{"formula": "Pd4Sc3Mg2(0001) slab", "sg": "P-3m1, no. 164", "case": "8.7-Å-thick slab", "xc": "SevenNet-l3i5 (machine-learned potential)", "surface energy [J/m²]": 0.76}
{"formula": "Zn2Pt3Ti2(10-11) slab", "sg": "R-3m, no. 166", "case": "11.2-Å-thick slab", "xc": "GGA-PBEsol", "surface energy [J/m²]": 1.95}